C on Ga's site with added H near the interface of Al2O3 on cation-terminated In0.5Ga0.5As(001), 2.9 Å beneath interface 1 in In₀.₅Ga₀.₅As, upper cation-terminated (001) In₀.₅Ga₀.₅As–Al₂O₃ interface by r2SCAN (remark: one site in one model; one charge is only metastable; includes a wider rearrangement of the stack; the same calculation in HSE06 missed its lab check) => (-1/-2) charge transition level above the VBM of In₀.₅Ga₀.₅As 0.50 eV